HSE06 on r²SCAN geometries run on non-crystalline InGaZnO4, Ga atom (bonded to 4 O; 3.54 Å from the defect) at interstitial H (charge +1; as a hydroxyl; nearest metals Ga at 2.6 Å, In at 2.7 Å, In at 2.7 Å, Ga at 3.0 Å and Zn at 3.4 Å) (remark: such values missed their lab check; a learned potential made the glass; includes a lasting rearrangement of the glass) finished: ⁷¹Ga quadrupolar coupling constant C_Q = -9.4 MHz
r²SCAN molecular dynamics run on H-passivated Si(100)-2×1 (one H on every dimer atom) after H-to-I exchange at an areal density of 3.4 nm⁻², recoil ejection of SiI from the surface, SiI group with 3 Si–Si bonds to the solid and its Si at 2.27 Å below the outermost atom, launched as a whole along the outward normal, 1.18 nm² surface cell, T = 0 K (remark: not checked against measurements) finished: outward kinetic energy of escaped silicon (estimated, 31.27 eV recoil) = 0.38 eV
B2GP-PLYP-D3(BJ)//ωB97X-D3(BJ) run on gas-phase dissociative ionization e⁻ + CoCp(CO)(NMe3) → Co(CO)(NMe3) + Cp⁺ + 2 e⁻ (remark: not checked against measurements; a ground state's spin is unsure; spin-contaminated; an electronic state is unsure) finished: thermochemical threshold Eth(0 K) = 11.02 eV
r²SCAN+rVV10 run on hydroxylated SrO-terminated (001) surface of tetragonal SrTiO3 with 3.3 Sr–Sr bridging OH/nm² and 3.3 lattice OH/nm², etch step *Ti + *OH + HF(g) + NH3(g) → *Ti-F + H2O(g) + NH3(g) (HF turning OH into H2O, with NH3 as the proton's relay, with its F going to Ti), 1.21 nm² surface cell (remark: not checked against measurements; the surface is metastable, as it has a lower form) finished: total binding energy of the two co-adsorbed molecules before reaction (negative if bound) = -1.58 eV, E_rxn, isolated reactants to isolated products = 0.16 eV, energy of the separated products relative to the separated reactants, at the most favourable site found = -0.31 eV, ΔE_rxn (separated reactants → adsorbed products, before desorption) = -1.31 eV
PBEsol ΔSCF on HSE06+D3(BJ) geometries run on monolayer MoS2 capped with amorphous HfO2, S atom (bonded to 3 Mo at 2.35 to 2.36 Å; 3.2 Å from the defect's centre; 1.5 Å into the monolayer MoS2 from the other interface) at an S vacancy (charge 0; 1.5 Å into the monolayer MoS2 from the interface) in a stack (remark: atoms' shifts narrowly missed their lab check; one small model of the interface) finished: ΔEB(S 2p) relative to the mean defect-free monolayer MoS2 line = -0.16 eV, initial-state part of the S 2p shift (relative to the mean line inside the monolayer MoS2 without the defect) = -0.19 eV, final-state (screening) part of the S 2p shift (relative to the mean line inside the monolayer MoS2 without the defect) = 0.03 eV
HSE06//r²SCAN+rVV10 run on initially clean α-MoO3(010) surface after adsorption of 5.4 HF molecules per nm², reaction HF(g) → HF(surface, split or whole), 1.29 nm² surface cell (remark: not checked against measurements; a rebuilt layer, which a real surface needn't reach; the slab may be too thin) finished: ΔEr averaged over coverage from 0 to this value = -0.41 eV, mean differential reaction energy over the coverage step from 3.1 per nm² to this coverage = -0.58 eV
PBEsol run on Mg-substituted wurtzite ZnS (16.7% cation-site substitution), zero pressure, one Zn40Mg8S48 SQS (remark: not checked against measurements) finished: kt2 (electromechanical coupling) = 0.7 %
r²SCAN-D4//ωB97X-D3(BJ) run on gas-phase dissociative ionization e⁻ + La(NH2)(NMe2)2 → La(NH2)(NMe2) + NMe2⁺ (rearranged) + 2 e⁻ (remark: not checked against measurements) finished: thermochemical threshold Eth(0 K) = 9.23 eV
r²SCAN-D4//ωB97X-D3(BJ) run on intermediate of the gas-phase ligand exchange Al(CH3)2Cl + Al(N(CH3)2)3 → Al(N(CH3)2)(CH3)2 + Al(N(CH3)2)2Cl, singlet state, old and new bonds both present (remark: not checked against measurements) finished: 298 K enthalpy referenced to the isolated reactants = -176.6 kJ mol⁻¹
RPBE on rescaled r²SCAN geometries run on additional F atom in a-Ru37Ta37N26, energetically preferred site at half saturation, equilibrated with an ideal F2 gas reservoir, averaged over cells (remark: not checked against measurements; a most stable site has a host atom moved to another place, and a lower one may have been missed; a learned potential made the glass) finished: log10 gas pressure (bar, 25 °C) = -82.6, log10 gas pressure (bar, 100 °C) = -64.2, log10 gas pressure (bar, 400 °C) = -31.8
HSE06 run on m-hafnium(IV) oxide, (In_Hf + Sn_Hf) complex, charge 0, spin 1/2, about C1 symmetry, nucleus: Hf with 7 O at 2.03 to 2.21 Å, 2.14 Å from the atom with the most spin (remark: a lower, rearranged state exists) finished: site spin magnetisation (Voronoi-cell integration) = -0.013 electrons, site-projected net spin of s character (PAW sphere) = -0.001 electrons, p contribution to the site's PAW-sphere spin magnetisation = -0.001 electrons, atomic d spin population ρd (PAW sphere) = -0.014 electrons
ωB97X-D3(BJ) run on gaseous NbCl5(SMe2)⁺, doublet, in loosely held pieces, cation of: pentachloro(dimethyl sulfide)niobium (remark: DFT may falsely share the charge between the ion's pieces) finished: shortest niobium–chlorine distance = 2.222 Å, interatomic distance d(Nb-S) = 4.026 Å
HSE06 + one-dimensional multiphonon theory run on zinc monoxide, As_O, net spin moment: 1 μB for charge +4, 0 μB for charge +3 (remark: it has rearranged away from the named sites; one charge is never the lowest (negative U); the same atoms are lower as another defect; an unsure charge correction; from an extrapolated curve; other routes probably dominate; such values missed their lab check badly, and real capture can be far faster) finished: σn(T = 300 K) for direct multiphonon capture of an electron at a defect of charge +4 = 3.3e-18 cm², σn(T = 150 K) for direct multiphonon capture of an electron at a defect of charge +4 = 3.4e-19 cm², σn(T = 450 K) for direct multiphonon capture of an electron at a defect of charge +4 = 1.8e-17 cm², Cn (300 K, direct multiphonon capture, defect charge q = +4 before capture) = 7.7e-11 cm³/s, activation energy of the electron capture cross-section near 300 K, charge state +4 = 0.11 eV
RPBE on r²SCAN geometries run on rhodium monosilicide in Pnma, V_Si⁰, rich limits from the elemental reference phases or the onset of spontaneous vacancy formation, neglecting secondary compound phases (remark: not checked against measurements) finished: energy of formation at Rh-rich chemical potentials = 1.21 eV, energy of formation at Si-rich chemical potentials = 2.79 eV
r²SCAN with semicore states run on amorphous indium gallium oxide with an atomic In:Ga ratio of 2:1, O atom (bonded to 1 In and 2 Ga at 1.82 to 2.14 Å), non-defective cell, melt-quench realization 5 (remark: such values missed their lab check; a learned potential made the glass; the sign means little, as η is near 1) finished: C_Q (e²qQ/h) of ¹⁷O = 4.21 MHz
HSE06-D3(BJ)//r²SCAN+rVV10 run on (0001)-oriented β-Si3N4 covered by OH and NH species at respective areal densities of 6.0 and 6.0 per nm², etch step (*N)2(*NH)Si(OH) + H2O(g) + H2O(g) → (*N)2Si(OH)2···*NH2 + H2O(g) (H2O adding across the Si-N back bond (to *NH), with a second H2O as the proton's relay), 1.50 nm² surface cell (remark: one edge is a state of the slab's back; the surface is metastable, as it has a lower form) finished: calculated band gap of the thin slab before the reaction step, including surface states = 5.02 eV, slab HOMO energy vs. vacuum before the reaction step = -7.26 eV, slab LUMO energy vs. vacuum before the reaction step = -2.24 eV, calculated Eg of the thin slab at the TS, surface states included = 5.02 eV, calculated band gap Eg of the thin slab after reaction (surface states included, any gas-phase product removed) = 5.02 eV, E_HOMO of the reacted slab (E_vac = 0, any gas product removed) = -6.77 eV
RPBE run on cluster of 3 Nb atoms on Ru(0001) precovered with 0.25 ML of O at hcp sites in a (2×2) pattern, most stable isomer identified, with any surface reaction (remark: the same calculation in r2SCAN+rVV10 missed its lab check; it reacts with the surface, and a lower structure may well be missing; a larger cell may hold a lower, longer shape) finished: cluster binding energy per atom vs. separated adatoms on the surface (positive = bound) = 0.75 eV, E_form per atom (vs. bulk metal) = -1.63 eV, Eb = (E_slab + n E_atom − E_cluster/slab)/n = 8.02 eV
r²SCAN+rVV10 on rev-vdW-DF2 geometries run on clean MgO(100) surface, ordered monolayer of the carboxylic acid C13H26O2 (R-COOH → RCOO* + H*, R = dodecyl, H* on a surface anion) (remark: this kind of calculation missed its lab check) finished: SAM packing density with the lowest energy per adsorbate (3.25 vs 3.79 vs 4.55) = 4.55 molecules/nm²
r2SCAN run on amorphous In-Ga-Zn oxide (In:Ga:Zn = 5:1:3), Ga atom (bonded to 4 O; 3.37 Å from the defect) at an O vacancy holding one H (charge +1; as H on metal; the missing O was bonded to 3 In and 1 Zn; nearest metals Zn at 1.9 Å, In at 2.1 Å, In at 2.2 Å, In at 2.8 Å and Zn at 3.0 Å) (remark: such values missed their lab check; a learned potential made the glass) finished: ⁷¹Ga quadrupolar coupling constant C_Q = -19.2 MHz, EFG asymmetry parameter η = 0.56
DD-PBE0 on r²SCAN+rVV10 geometries run on (Sc, Cl) co-doped anatase TiO2 (1 Sc_Ti + 1 Cl_O in 16 f.u.), lowest-energy configuration found, zero stress, space group Pm (remark: not checked against measurements) finished: calculated band gap = 3.61 eV
PBEsol run on polar orthorhombic (Pca21) ZrO2 with La on 6.25% of the cation sites and compensating vacancies on 1.56% of the O sites, clamped to the polar phase's (111) plane at +3% biaxial strain, in its own lowest orientation, one quasi-random Zr30La2O63 cell (remark: not checked against measurements) finished: relative phase energy with the monoclinic film taken as zero = 47.1 meV per formula unit
r²SCAN with HSE06 band edges run on gallium monophosphide, Bi_Ga, Δμi = 0 for all elements, relative to the elemental phases (remark: not checked against measurements) finished: formation energy (EF = Eg/2) = 3.20 eV, most stable charge state with the Fermi level at midgap = 0.00 e
r²SCAN ΔSCF on r²SCAN+rVV10 geometries run on adsorbate-free cubic-phase TaN(100) with structural distortion, C atom (in CH3O; bonded to 3 H and O) of reacted SiMe3(OMe) (split into C3H9Si (on N) and CH3O (on Ta)), at a coverage of 0.65/nm² (remark: its lab check passed, but had no case like this; the thin slab distorts; the surface is metastable, as it has a lower form; the slab is probably too thin, so it may be 0.4 eV off; other products may be lower) finished: C 1s core-level binding energy (CLBE, Fermi-level reference, aligned to one measured peak) = 286.78 eV
r²SCAN+rVV10 run on dimerized Si0.5Ge0.5(100) with OH at the Si end and H at the Ge end of each dimer, on alternating sides of the row, etch step (*GeH)(*Si)2Si(OH) + H2O(g) + H2O(g) → (*GeH)(*Si)Si(OH)2 + *SiH + H2O(g) (H2O breaking the Si-Si back bond, with a second H2O as the proton's relay), target Si bound before the step to O at 1.66 Å, Ge at 2.47 Å and two Si neighbours at 2.35 and 2.36 Å, 2.36 Å bond severed, in-plane cell area 1.22 nm² (remark: its k-points omit Γ, so the gap may be too wide; one random arrangement of the alloy) finished: lowest unoccupied eigenvalue of the reacted slab, referenced to the vacuum level, with no gas-phase products present = -3.09 eV